Simulation summary

At the optB88-vdW level, cubic intermetallic TiCu3 [Pm-3m] shows an enthalpy of formation of 0.11 eV/atom.
At the HSE06 hybrid DFT level, Ti2VCN2 [Imm2] shows an enthalpy of formation of -1.37 eV/atom.
According to HSE06 hybrid DFT, rhombohedral intermetallic SrNiCuGa [R3m] has an enthalpy of formation of -0.30 eV/atom.
At the HSE06+D3(BJ) level, trigonal HfTi2SSe5 [P3m1] (remark: doubtful: it includes the strain energy of another functional's geometry) shows an enthalpy of formation of -1.40 eV/atom.
According to rVV10, hexagonal calcium palladium gold phosphide (Ca2PdAuP2) [P-6m2] has an enthalpy of formation of -0.95 eV/atom.
According to DFT (PBEsol), tetragonal intermetallic Mg3Y4Al [P4/mmm] has an enthalpy of formation of -0.19 eV/atom.
According to HSE06 hybrid DFT, KAgO2 [C2/m] has an enthalpy of formation of -0.57 eV/atom.
At the r2SCAN meta-GGA level, thortveitite-type scandium pyrogermanate shows an enthalpy of formation of -2.77 eV/atom.